Q: What does DFT-r2SCAN give for Y2Sc4Ga3N3 in C2/c?
A: The shortest Sc–N bond length is 2.19 Å, the shortest Y–N bond length is 2.48 Å and the shortest Ga–Ga bond length is 2.85 Å.

Q: What does DFT-r2SCAN give for La2Ni3PtSi4 in P-4m2?
A: The C11 is 229 GPa, the C12 is 60.2 GPa, the C13 is 105 GPa, the C33 is 202 GPa, the C44 is 95.9 GPa and the C66 is 27.4 GPa.

Task: estimate the r2SCAN+rVV10 result for Sb-121 Moessbauer spectrometry of NdSb in P4/mmm.
Answer: isomer shift at Sb nuclei (InSb standard) 0.19 mm/s, e²qQ for Sb -12.18 mm/s, electric field gradient (EFG) V_zz at antimony nuclei 27.8 ×10²¹ V/m² and electric field gradient asymmetry η at the antimony nucleus 0.00

Q: What does DFT-r2SCAN give for BaMgZnS3 in Cmcm?
A: The energy spacing of the two uppermost valence bands is 0.06 eV.

Q: What does DFT-r2SCAN give for Y2Ir4CuP3 in P-4m2?
A: The shear modulus μ is 71.9 GPa, the Young modulus is 193 GPa, the Poisson's ratio ν is 0.34, the ρ is 11.4 g cm⁻³, the bulk modulus is 202 GPa and the universal anisotropy index (5G_V/G_R + K_V/K_R − 6) is 0.10.

Task: estimate the r2SCAN+rVV10 result for Ag2ThBr8 in C2/m.
Answer: distance to the convex hull 84 meV atom⁻¹, cohesive energy (E_coh) 3.21 eV atom⁻¹, ρ 4.79 g cm⁻³ and DFT+SOC formation energy -0.980 eV atom⁻¹

Q: What does DFT-r2SCAN give for CoNi in Pmma?
A: The ⟨ε_2^inter⟩ (800–2500 nm) is 35.

Q: What does DFT-r2SCAN give for LaAuAl2 in Cmcm?
A: The Drude plasma energy ħΩ_p is 3.20 eV, the √⟨v_F²⟩ is 6.23 ×10⁵ m/s, the ρ·λ is 32.4 ×10⁻¹⁶ Ω m², the smallest principal plasma frequency is 3.14 eV, the maximum plasma frequency is 3.28 eV and the ρ_0λ along the best axis is 30.9 ×10⁻¹⁶ Ω m².